## In on Al's site near the interface of Al2O3 on As-terminated In0.5Ga0.5As(001), 0.2 Å into the amorphous Al2O3 from interface 1, the upper As-terminated (001) face of In0.5Ga0.5As against Al2O3, at a site bonded to 1 As + 4 O
DFT-HSE06 results
remark: one site in one model; one charge is only metastable; the glass itself may hold the carrier; includes a wider rearrangement of the stack; not converged with the cell's size; this method missed its lab check
defect transition level (-1/-2) above EV of In₀.₅Ga₀.₅As: 0.60 eV
depth of the (-1/-2) level below the In₀.₅Ga₀.₅As conduction band minimum: -0.08 eV
-1/-2 CTL referenced to the VBM of amorphous Al₂O₃: 4.66 eV
trap depth below the conduction band of amorphous Al₂O₃, -1/-2 transition: 0.78 eV